atomic F on the Si-terminated C54-TiSi2(111) surface, axes a < b < c, the most weakly bound atom of an adsorbed layer of 4.4 F atoms/nm² (3 per cell), with the others left on the surface, most stable site by rev-vdW-DF2 (remark: the clean surface is partly reconstructed; metastable, as a structure with another adatom moved lies lower) -> vertical position of F above the clean surface's outermost atoms 1.82 angstrom, d_min(F–Si) 1.64 angstrom, distance between F and its nearest F neighbour in the adsorbed layer 4.78 angstrom, q_Bader(F) -0.84 e
F in place of one Co atom 4.0 Å below the ferromagnetic Co(0001) surface by rev-vdW-DF2 -> vertical position of F above the clean surface's outermost atoms -3.57 angstrom, displacement Δr of F from its nominal lattice site 0.52 angstrom, d_min(F–Co) 2.15 angstrom, q_Bader(F) -0.72 e, change in the slab's magnetic moment -0.5 μB, maximal displacement magnitude among host atoms 0.07 angstrom
substitutional F atom in the top layer of Al(111), F shifts off the site during geometry optimization by rev-vdW-DF2 -> vertical position of F above the clean surface's outermost atoms 1.04 angstrom, displacement Δr of F from its nominal lattice site 2.20 angstrom, d_min(F–Al) 1.87 angstrom, q_Bader(F) -0.98 e, maximal displacement magnitude among host atoms 0.18 angstrom
one fluorine atom incorporated in delta-phase Ni2Si at the silicon lattice site 0.6 Å below the (100) surface terminated by nickel, b < a < c setting, F relaxes off-site by rev-vdW-DF2 -> vertical position of F above the clean surface's outermost atoms 0.85 angstrom, displacement Δr of F from its nominal lattice site 1.64 angstrom, d_min(F–Ni) 1.97 angstrom, q_Bader(F) -0.68 e, maximal displacement magnitude among host atoms 0.16 angstrom
the transition state for diffusion of F into the Si-terminated TaSi2(10-12) surface, 1.0 F atoms/nm², between its most stable site up to 2.15 Å deep and that 2.15 to 4.3 Å deep by rev-vdW-DF2 (remark: the saddle leads to a state with a displaced host atom) -> vertical position of F above the clean surface's outermost atoms -3.12 angstrom, d_min(F–Si) 1.79 angstrom, d_min(F–Ta) 2.06 angstrom, q_Bader(F) -0.95 e
single F-for-Ni substitution 1.4 Å under the terminating Al plane of NiAl(100), F shifts off the site during geometry optimization by rev-vdW-DF2 (remark: metastable, as the impurity lies over 1 eV lower away from the site) -> vertical position of F above the clean surface's outermost atoms -1.82 angstrom, displacement Δr of F from its nominal lattice site 0.83 angstrom, d_min(F–Al) 1.96 angstrom, q_Bader(F) -1.04 e, maximal displacement magnitude among host atoms 0.44 angstrom
F in place of one Mo atom 2.3 Å below the stepped Mo(321) surface, F relaxes off the site by rev-vdW-DF2 -> vertical position of F above the clean surface's outermost atoms -3.14 angstrom, displacement Δr of F from its nominal lattice site 0.93 angstrom, d_min(F–Mo) 2.20 angstrom, q_Bader(F) -0.81 e, maximal displacement magnitude among host atoms 1.05 angstrom
atomic F on the Ni/Si-terminated NiSi(111) surface, axes b < a < c, 1.3 F atoms/nm², most stable site by rev-vdW-DF2 -> vertical position of F above the clean surface's outermost atoms 1.59 angstrom, d_min(F–Si) 1.63 angstrom, q_Bader(F) -0.85 e
F substituting for one Al atom in the top layer of Al/Ir-terminated IrAl(110), F shifts off the site during geometry optimization by rev-vdW-DF2 -> vertical position of F above the clean surface's outermost atoms 1.25 angstrom, displacement Δr of F from its nominal lattice site 2.33 angstrom, d_min(F–Al) 1.78 angstrom, q_Bader(F) -0.80 e, maximal displacement magnitude among host atoms 0.17 angstrom
fluorine interstitial in the subsurface region of tetragonal MoSi2(112) (Si-terminated), energetically most favourable site up to 2.15 Å into the slab, at 1.2 F atoms per square nanometre by rev-vdW-DF2 (remark: a host atom moved far off its site) -> vertical position of F above the clean surface's outermost atoms -2.12 angstrom, d_min(F–Si) 1.78 angstrom, d_min(F–Mo) 2.19 angstrom, q_Bader(F) -0.92 e
substitutional fluorine impurity on a host site 4.5 Å below the stepped (211) face of rhodium by rev-vdW-DF2 -> vertical position of F above the clean surface's outermost atoms -4.00 angstrom, displacement Δr of F from its nominal lattice site 0.55 angstrom, d_min(F–Rh) 2.24 angstrom, q_Bader(F) -0.65 e, maximal displacement magnitude among host atoms 0.07 angstrom